Si(100)(2×1)-H, one H atop each dimer atom, etch step (*Si)Si(OH)3 + H2O(g) + H2O(g) → *SiH + H2O(g) + Si(OH)4(g) (H2O breaking the last Si-Si back bond, with a second H2O as the proton's relay; once the site has reacted with 2 H2O), 1.18 nm² surface cell | transition-state theory on HSE06-D3(BJ)//r2SCAN+rVV10 (remark: r2SCAN+rVV10 missed its lab check on barriers; a higher saddle may lie on the way; the saddle may be that of another motion) | lg(k/s⁻¹) at 25 °C, reactant already adsorbed: -7.0 | lg(k/s⁻¹) at 250 °C, reactant already adsorbed: 1.3 | lg(k/s⁻¹) at 600 °C, reactant already adsorbed: 5.6
α-cristobalite SiO2(101) with 4.9 single silanols per nm², reaction O-SiH2Me* + NH3 → O-SiHMe(NH2)* + H2 (co-reactant's ligand exchange; following O-H* + SiH3Me → O-SiH2Me* + H2; the grafted Si is bonded to one O of the surface), 1.63 nm² cell | transition-state theory on r2SCAN+rVV10 (remark: this method missed its lab check on barriers; a higher saddle may lie on the way) | lg(k/s⁻¹) for passage over the barrier from the adsorbed state at 300 °C: -0.2 | lg(k/s⁻¹) for passage over the barrier from the adsorbed state at 400 °C: 1.4
unpassivated InP(110) surface, reaction WF6 → WF5* + F* (dissociative adsorption), 1.47 nm² surface cell | transition-state theory on rev-vdW-DF2//r2SCAN+rVV10 (remark: r2SCAN+rVV10 missed its lab check on barriers) | common logarithm of the rate constant in s⁻¹ for the adsorbed reactant to cross the barrier at 300 °C: 5.6 | common logarithm of the rate constant in s⁻¹ for the adsorbed reactant to cross the barrier at 400 °C: 6.7
(101̄0)-oriented AlN surface, otherwise free of adsorbates, reaction Zn(C2H5)2(g) + NH2* → NH(ZnC2H5)* + C2H6(g) (exchange with a surface group; the two bonds swap partners) at a surface Al atom, with H bonded to a neighboring N, cell area 1.23 nm² | transition-state theory on HSE06-D3(BJ)//r2SCAN+rVV10 (remark: not checked against measurements; a barrierless path may exist; a higher saddle may lie on the way; a lower path may exist; the products lie above the transition state; the saddle covers only a later part of the step) | base-10 logarithm of the first-order rate constant in s⁻¹ from the initial state at 1100 °C: 9.1 | base-10 logarithm of the first-order rate constant in s⁻¹ from the initial state at 1350 °C: 9.7 | base-10 logarithm of the first-order rate constant in s⁻¹ from the initial state at 1600 °C: 10.1
amorphous AlF₃ (a-AlF₃), ligand transfer F* + Hacac → acac* + HF, which hands acac to a top Al atom (originally bonded to 5 F), 1.39 nm² surface cell | transition-state theory on ωB97M-V//r2SCAN+rVV10 (remark: r2SCAN+rVV10 missed its lab check on barriers; a higher saddle may lie on the way; a lower path may exist; one site of one small amorphous model; the barrier may be largely the molecule's release from another site; the products lie above the transition state) | lg(k/s⁻¹) at 150 °C, reactant already adsorbed: -5.5 | lg(k/s⁻¹) at 250 °C, reactant already adsorbed: -1.8 | lg(k/s⁻¹) at 350 °C, reactant already adsorbed: 0.6
hydroxylated anatase TiO2(001), with 4.7 terminal OH per nm², reaction O-Ti(NMe2)3* → O-TiH(NMe2)2* + MeN=CH2 (β-hydride elimination; following O-H* + Ti(NMe2)4 → O-Ti(NMe2)3* + HNMe2; the grafted Ti is bonded to one O of the surface), 1.28 nm² cell | transition-state theory on r2SCAN+rVV10 (remark: not checked against measurements; the products lie above the transition state; the saddle may be that of another motion; the starting surface has a lower form) | log10 of the rate constant in s⁻¹ at 100 °C: -14.3 | log10 of the rate constant in s⁻¹ at 200 °C: -8.5 | log10 of the rate constant in s⁻¹ at 300 °C: -4.7 | log10 of the rate constant in s⁻¹ at 400 °C: -2.0
hydroxylated rutile SnO2(110), with 4.7 terminal OH and 4.7 bridging OH per nm², reaction O-H* + In(acac)3 → O-In(acac)2* + Hacac (first ligand exchange), 1.29 nm² cell | transition-state theory on HSE06-D3(BJ)//r2SCAN+rVV10 (remark: r2SCAN+rVV10 missed its lab check on barriers; crowded by its periodic images; sensitive to the slab's thickness; the products lie above the transition state; the saddle may be that of another motion) | common logarithm of the rate constant in s⁻¹ for the adsorbed reactant to cross the barrier at 100 °C: 10.1 | common logarithm of the rate constant in s⁻¹ for the adsorbed reactant to cross the barrier at 200 °C: 10.7 | common logarithm of the rate constant in s⁻¹ for the adsorbed reactant to cross the barrier at 300 °C: 11.1 | common logarithm of the rate constant in s⁻¹ for the adsorbed reactant to cross the barrier at 400 °C: 11.4
amorphous Si₂N₂O surface with 1.7 NH₂/nm², 3.4 OH/nm² and 3.4 NH/nm², etch step (*N)(*O)2SiF + HCl(g) → (*N)(*O)SiClF + *OH (HCl breaking the Si-O back bond), Si bound before reaction to one F (1.59 Å), two O (1.62 and 1.62 Å) and one N (1.70 Å), of which the 1.62 Å bond breaks, 1.18 nm² in-plane cell | transition-state theory on rev-vdW-DF2//r2SCAN+rVV10 (remark: r2SCAN+rVV10 missed its lab check on barriers; a proton is already shared or passed in the adsorbed state; its edge-sharing tetrahedra may be unusually reactive; one patch of a glass that a learned potential made; one site of one small amorphous model; the surface is metastable, as it has a lower form) | log10 of the rate constant in s⁻¹ for passage from the adsorbed state through the TS at 25 °C: -9.3 | log10 of the rate constant in s⁻¹ for passage from the adsorbed state through the TS at 250 °C: 0.2 | log10 of the rate constant in s⁻¹ for passage from the adsorbed state through the TS at 600 °C: 5.3
bare (0001)-oriented α-Al₂O₃ substrate, reaction WF5* → WF4* + F* (further dissociation; following WF6 → WF5* + F*; the grafted W is bonded to three O of the surface), 1.37 nm² surface cell | transition-state theory on HSE06-D3(BJ)//r2SCAN+rVV10 (remark: not checked against measurements; a lower path may exist; the starting surface has a lower form) | log10 of the rate constant in s⁻¹ at 100 °C: 11.8 | log10 of the rate constant in s⁻¹ at 200 °C: 12.0
β-Si₃N₄(0001) (NH₂: 6.0 nm⁻², NH: 6.0 nm⁻²), etch step (*N)2(*NH)Si(SH) + HF(g) → (*N)2(*NH)SiF + H2S(g) (HF replacing SH), 1.50 nm² surface cell | transition-state theory on rev-vdW-DF2//r2SCAN+rVV10 (remark: r2SCAN+rVV10 missed its lab check on barriers) | log10 of the rate constant in s⁻¹ for passage from the adsorbed state through the TS at 25 °C: -20.1 | log10 of the rate constant in s⁻¹ for passage from the adsorbed state through the TS at 250 °C: -6.1 | log10 of the rate constant in s⁻¹ for passage from the adsorbed state through the TS at 600 °C: 1.4
hydroxylated HfO₂(001) of the monoclinic phase, with 7.6 bridging OH groups per nm², reaction O-AlMe(OiPr)* + H2O → O-Al(OH)(OiPr)* + CH4 (co-reactant's ligand exchange; following O-H* + AlMe2(OiPr) → O-AlMe(OiPr)* + CH4; the grafted Al is bonded to two O and one OH of the surface), 1.06 nm² supercell | transition-state theory on RPBE//r2SCAN+rVV10 (remark: r2SCAN+rVV10 missed its lab check on barriers; the barrier may be largely the molecule's release from another site) | lg(k/s⁻¹) for passage over the barrier from the adsorbed state at 400 °C: 5.8
otherwise clean Ge(001)-2×1 with in-plane strain ε∥ = −1.5%, reaction SiH2Cl* → SiH2* + Cl* (decomposition of an adsorbed fragment; the group's Cl moves to a surface Ge atom that is three or more bonds from its site, and its Si atom bonds to a surface Ge atom that is two bonds from its site) at the two atoms of one dimer (Ge-SiH2Cl and Ge-Cl), 2.48 nm² surface cell | transition-state theory on r2SCAN+rVV10 (remark: this method missed its lab check on barriers; a state with two lone dangling bonds may have a lower, spin-polarized form; the reference surface relaxed to a lower form) | log10 of the rate constant in s⁻¹ at 300 °C: 2.4 | log10 of the rate constant in s⁻¹ at 400 °C: 3.9 | log10 of the rate constant in s⁻¹ at 500 °C: 5.0